## CoSi₂(110) slab with one Mo atom substituted at the Si site 3.8 Å below its Co/Si-terminated surface
r²SCAN+rVV10 on rescaled rev-vdW-DF2 geometries results
remark: the same calculation in rev-vdW-DF2 missed its lab check on pure metals
reaction energy ΔE for host + Mo(s) → Mo-substituted host + Si(s): 0.87 eV

## single Si dopant replacing a host atom 4.2 Å under the Ru(0001) surface
rev-vdW-DF2 results
remark: this method missed its lab check on pure metals
reaction energy ΔE for host + Si(s) → Si-substituted host + Ru(s): -0.27 eV

## F in place of one Si atom 2.7 Å below the Si-terminated hexagonal MoSi2(10-11) surface, F displaced from the lattice site after relaxation
RPBE on rescaled rev-vdW-DF2 geometries results
remark: the same calculation in rev-vdW-DF2 missed its lab check on pure metals
ΔE for host + HF(g) → host with F replacing one Si + ½ H₂(g) + Si(s): 3.18 eV
energy of segregation from the corresponding site 4.5 Å deep to this site (negative if favorable): -0.48 eV

## Ni/Si-terminated NiSi(010) with one Ni atom 0.1 Å below the surface replaced by Ru, axis convention b < a < c
RPBE on rescaled rev-vdW-DF2 geometries results
remark: the same calculation in rev-vdW-DF2 missed its lab check on pure metals
substitution energy of Ru for Ni relative to solid Ru and ferromagnetic bulk Ni: 0.27 eV
energy of segregation from the corresponding site 5.0 Å deep to this site (negative if favorable): 0.26 eV

## As_Ni in NiSi₂(111) (Si-terminated, site depth 0.7 Å), As displaced from the lattice site after relaxation
rev-vdW-DF2 results
remark: this method missed its lab check on pure metals
As-for-Ni substitutional energy with μ(As) = E(AsH₃, gas) − (3/2)E(H₂, gas) and μ(Ni) = E(FM bulk Ni) per atom: 0.42 eV
energy of segregation from the corresponding site 3.8 Å deep to this site (negative if favorable): -2.86 eV

## O_Ru in RuAl(100) (Al-terminated, site depth 1.3 Å), O displaced from the lattice site after relaxation
rev-vdW-DF2 results
remark: this method missed its lab check on pure metals
energy to replace one ruthenium atom with oxygen, using gaseous H₂O minus H₂ as the source and solid ruthenium as the sink: -0.41 eV
energy of segregation from the corresponding site 4.3 Å deep to this site (negative if favorable): -2.47 eV

## Mg substituting for one Mo atom in the first layer of the Mo(110) surface
r²SCAN+rVV10 on rescaled rev-vdW-DF2 geometries results
remark: the same calculation in rev-vdW-DF2 missed its lab check on pure metals
reaction energy ΔE for host + Mg(s) → Mg-substituted host + Mo(s): -0.44 eV
energy of segregation from the corresponding site 4.4 Å deep to this site (negative if favorable): -1.25 eV

## Al-terminated Al₃Ta(110) surface with one Al atom at 1.1 Å depth replaced by Sb, Sb displaced from the lattice site after relaxation
r²SCAN+rVV10 on rescaled rev-vdW-DF2 geometries results
remark: the same calculation in rev-vdW-DF2 missed its lab check on pure metals
formation energy of substitutional Sb at the Al site relative to SbH₃(g) − 3/2 H₂(g) and Al(s): -0.50 eV
energy of segregation from the corresponding site 4.0 Å deep to this site (negative if favorable): -1.13 eV

## Si in place of one Cu atom in the top plane of the Cu(111) surface
BEEF-vdW on rescaled rev-vdW-DF2 geometries results
remark: the same calculation in rev-vdW-DF2 missed its lab check on pure metals
reaction energy ΔE for host + Si(s) → Si-substituted host + Cu(s): -0.36 eV
energy of segregation from the corresponding site 4.1 Å deep to this site (negative if favorable): -0.17 eV

## Si/Ti-terminated C54-TiSi₂(131) with one Si atom 4.6 Å below the surface replaced by F, axis convention a < b < c
r²SCAN+rVV10 on rescaled rev-vdW-DF2 geometries results
remark: the same calculation in rev-vdW-DF2 missed its lab check on pure metals
ΔE for host + HF(g) → host with F replacing one Si + ½ H₂(g) + Si(s): 1.84 eV

## Si-terminated IrSi(011) surface with one Si atom at 4.5 Å depth replaced by S, axis convention b < a < c
BEEF-vdW on rescaled rev-vdW-DF2 geometries results
remark: the same calculation in rev-vdW-DF2 missed its lab check on pure metals; a whole plane shifted sideways, so it may depend on the slab's size
energy to replace one silicon atom with sulfur, using gaseous H₂S minus H₂ as the source and solid silicon as the sink: 1.82 eV

## Ga in place of one W atom 4.6 Å below the W(100) surface
RPBE on rescaled rev-vdW-DF2 geometries results
remark: the same calculation in rev-vdW-DF2 missed its lab check on pure metals
formation energy of substitutional Ga at the W site relative to GaH₃(g) − 3/2 H₂(g) and W(s): -0.04 eV

## single P dopant replacing a host atom 2.3 Å under the Pd(111) surface, P displaced from the lattice site after relaxation
RPBE on rescaled rev-vdW-DF2 geometries results
remark: the same calculation in rev-vdW-DF2 missed its lab check on pure metals
formation energy of substitutional P at the Pd site relative to PH₃(g) − 3/2 H₂(g) and Pd(s): -1.14 eV
energy of segregation from the corresponding site 4.5 Å deep to this site (negative if favorable): -0.33 eV

## Sb in place of one Rh atom in the top plane of the Rh(111) surface
RPBE on rescaled rev-vdW-DF2 geometries results
remark: the same calculation in rev-vdW-DF2 missed its lab check on pure metals
formation energy of substitutional Sb at the Rh site relative to SbH₃(g) − 3/2 H₂(g) and Rh(s): -2.80 eV
energy of segregation from the corresponding site 4.3 Å deep to this site (negative if favorable): -1.51 eV

## Al/Ir-terminated IrAl(110) with one Al atom 4.4 Å below the surface replaced by F
BEEF-vdW on rescaled rev-vdW-DF2 geometries results
remark: the same calculation in rev-vdW-DF2 missed its lab check on pure metals
ΔE for host + HF(g) → host with F replacing one Al + ½ H₂(g) + Al(s): 5.67 eV

## Al-terminated Al₃Ti(110) surface with one Al atom at 4.0 Å depth replaced by N, N displaced from the lattice site after relaxation
rev-vdW-DF2 results
remark: this method missed its lab check on pure metals
formation energy of substitutional N at the Al site relative to NH₃(g) − 3/2 H₂(g) and Al(s): 1.02 eV